DFT results

1. SnK2TeO6 (R3, No. 146), neutral potassium monovacancy (V_K) (site 2 of 2), 40-atom supercell: rSCAN net spin moment of the cell 1 μB, largest spin moment on one atom 0.062 μB
2. NaAg3TiTe4 (P-43m), Mn substituting for Ag, 1 in 12: AM05 net spin moment of the cell 4 μB, largest spin moment on one atom 3.988 μB
3. GaIn5NAs5 (P1, No. 1), neutral arsenic monovacancy (V_As) (site 4 of 5), 24-atom supercell: DFT (r2SCAN) (remark: doubtful) net spin moment of the cell 0.438 μB, largest spin moment on one atom 0.035 μB
4. ordered HfS1.4Se0.6, bromine substituting for sulfur (Br_S) (site 6 of 7) in a sheet, 1 in every 14 substituted: hybrid DFT (HSE06) (remark: doubtful) net spin moment of the cell 0.000 μB, largest spin moment on one atom 0.066 μB